Simulation summary

[MS2] TaWZr2S8 (space group P3m1, No. 156): electronic DOS in a window of about ±0.4 eV centered on the Fermi energy = 0.337 states/eV per atom
[GGA-PBEsol] LaMn2Sn2N (space group Cmmm, No. 65), same cell size and shape as LaMn2Ge2N (remark: doubtful: the average over energy may be far from the value at the Fermi level itself, and can even change the other way): electronic DOS in a window of about ±0.4 eV centered on the Fermi energy = 0.691 states/eV per atom
[GGA-PBEsol] LiHfCoGe (space group F-43m, No. 216): compression modulus = 150 GPa
[HSE] Cu2CdO4 (space group I41/a, No. 88): mean atomic volume = 10.8 A^3/atom
[TM] Ti2Ir2Zn (space group P4/mbm, No. 127), same cell size and shape as Hf2Ir2Zn: electronic DOS in a window of about ±0.2 eV centered on the Fermi energy = 0.815 states/eV per atom
[vdW-DF-cx] chromium monosulfide (space group P63/mmc, No. 194) (remark: not the ground state; doubtful): electronic DOS in a window of about ±0.2 eV centered on the Fermi energy = 0.703 states/eV per atom
[r²SCAN] CsMnVF6 (space group P312, No. 149): mean atomic volume = 18.7 A^3/atom
[PET-OMAD-S (machine-learned potential)] Pb5ZnSe6 (space group C2/m, No. 12), +3% [001] uniaxial strain, lateral dimensions fixed: E_strain = 4.832 meV atom⁻¹, σ_uniaxial (tensile > 0) = 1.821 GPa